chalcopyrite CuAlS2 (space group I-42d), neutral Al-on-Cu antisite, 32-atom cell | DFT-r2SCAN (remark: doubtful) | net spin moment of the cell: 0.222 μB | largest spin moment on one atom: 0.003 μB
trigonal C₆Nb₃Si₂Zr (space group P3m1) | PET-OMat-S (machine-learned potential) | elastic constant C44: 24.25 GPa | Poisson's ratio (Hill average): 0.365
cubic Cu₃Ir (space group Pm3̄m) | DFT-PBEsol | bulk modulus: 217 GPa
trigonal BGaNSb (112̄0) (space group P3m1), 6.9 Å thick film | DFT-PBE (remark: doubtful: it includes the strain energy of another functional's geometry) | surface energy: 0.2 J/m2